crystal & case & functional & remark & CTL (0/-1) referenced to the valence band edge, -2% in-plane biaxial strain on (001) [eV] \\
\hline
zinc monoxide (ZnO) & Au_Zn center, most stable configuration of each charge state & DFT-HSE06 & it may have changed its form; not checked against measurements & 1.518 \\